DFT results

compound	space group	case	theory	remark	conduction band minimum below the vacuum level [eV]
MoSr3N4(110) surface	#15	half a plane of N termination above N, from the bulk band edges	DFT-r2SCAN	-	2.20
HgCuAgSiS4(112) surface	#82	half a plane of S termination above S and AgCuHgSi, from the bulk band edges	DFT-HSE06	-	5.11
Cu2B2SeS3(11-1) surface	#5	Se termination above CuB, from the bulk band edges	DFT-r2SCAN	-	3.34
Sb2SeS2	R-3m	(10-14) surface, ending in Sb over S, from the bulk band edges	r²SCAN+rVV10	-	4.27
SnHgTl2Se4(110) surface	#121	half a plane of Tl termination above Se, from the bulk band edges	DFT-HSE06	-	3.35
VTa2F12(010) surface	#2	half a plane of F termination above Ta, half a plane of F and V, from the bulk band edges	DFT-HSE06	-	3.76
InDy3S6(010) surface	#58	half a plane of In termination above S, from the bulk band edges	DFT-r2SCAN	4f levels left out	5.05
Si2BP(112) surface	#122	BP termination above Si, from the bulk band edges	DFT-r2SCAN	-	4.77